Simulation summary

ZnCuBr$_4$ [I-4] / r2SCAN+rVV10 / site moments (Cu): 0.51 μB / site moments (Br): 0.08 μB
C$_{12}$H$_{16}$Br$_2$CuN$_2$O$_3$ [P-1] / r2SCAN+rVV10 / electron density of states mass: 19 m_e / effective density of conduction states at 300 K: 2e+21 per cm³ / distance to the next conduction band of its spin: 0.00 eV / hole density of states mass: 13 m_e / effective density of valence states at 300 K: 1.1e+21 per cm³ / distance to the next valence band of its spin: 0.05 eV
In$_3$ZnIr$_2$Ca$_2$ [Cm] / DFT (r2SCAN) / formation energy: -0.50 eV/atom
ordered Na$_{0.5}$Li$_{1.5}$Ge [Pnma] / DFT (r2SCAN) / mean Bader basin volume (Na): 10.4 Å³ / mean Bader basin volume (Li): 3.9 Å³ / mean Bader basin volume (Ge): 43.3 Å³